{"formula": "In6NP5", "sg": "#25", "xc": "v2-sregTM", "theoretical band gap E_g [eV]": 0.0}
{"formula": "In2GaAlSb4", "sg": "#156", "xc": "BEEF-vdW", "theoretical band gap E_g [eV]": 0.0}
{"formula": "In4GaAl3P8", "sg": "#119", "xc": "HSE06 hybrid DFT", "theoretical band gap E_g [eV]": 2.2}
{"formula": "In3GaAl2Sb6", "sg": "#8", "xc": "DFT (PBEsol)", "remark": "doubtful: the gap is so narrow that the bands may be crossed or inverted", "theoretical band gap E_g [eV]": 0.1}
{"formula": "In4GaAsBi4", "sg": "#44", "xc": "DFT (PBEsol)", "theoretical band gap E_g [eV]": 0.0}
{"formula": "Pt3Au", "sg": "#65", "xc": "r2SCAN+SOC", "theoretical band gap E_g [eV]": 0.0}
{"formula": "orthorhombic CsPbBr3", "sg": "Pnma", "case": "-1.6% uniaxial strain along [010]", "xc": "HSE06 hybrid DFT", "theoretical band gap E_g [eV]": 3.8}
{"formula": "Cs3Au2I", "sg": "#71", "case": "at the lattice parameters of Cs3Au2Br", "xc": "vdW-DF3-opt1", "theoretical band gap E_g [eV]": 2.5}